DFT results

With r2SCAN+rVV10, we obtain for an N atom (bonded to 3 H, and to Si of the surface; donating 2 H bonds to Cl) of intact adsorbed NH3 on chlorine-passivated Si0.5Ge0.5(100)-2×1 surface (one Cl on each dimer atom) (coverage 0.82 per nm²) (remark: one random arrangement of the alloy) a bond length N-H of 1.02 Å, a bond length N-Si (to the surface) of 2.08 Å, a shortest hydrogen-bond length from H to its acceptor (donated to Cl) of 2.45 Å and a height above the adsorbate-free surface's top heavy atom of -1.2 Å.

Calculations on an N atom (bonded to H, N and C) of intact adsorbed benzotriazole on clean monoclinic ZrO2(-111) surface (coverage 0.75 per nm²) with r2SCAN+rVV10 yield a bond length N-H of 1.01 Å, a bond length N-N of 1.32 Å, a bond length N-C of 1.36 Å and a height above the adsorbate-free surface's top heavy atom of 1.9 Å.

Calculations on an N atom (in H3N2; bonded to H and N, and to 2 Cu of the surface) of the adsorbed product of the step N2H4 → NHNH2* + H* (N2H4 dissociates at a bond to H) on clean Cu(100) surface (coverage 0.99 per nm²) with r2SCAN+rVV10 (remark: the product may have lower forms) yield a bond length N-H of 1.02 Å, a bond length N-N of 1.46 Å, a shortest bond length N-Cu (to the surface) of 1.94 Å, a longest bond length N-Cu (to the surface) of 2.01 Å and a height above the adsorbate-free surface's top heavy atom of 1.5 Å.

With r2SCAN+rVV10, we obtain for an N atom (in H3N2; bonded to H and N, and to Zn of the surface) of the adsorbed product of the step N2H4 → NHNH2* + H* (N2H4 dissociates at a bond to H) on bare wurtzite ZnO(10-10) (coverage 0.75 per nm²) (remark: the product may have lower forms) a bond length N-H of 1.02 Å, a bond length N-N of 1.47 Å, a bond length N-Zn (to the surface) of 1.92 Å and a height above the adsorbate-free surface's top heavy atom of 1.8 Å.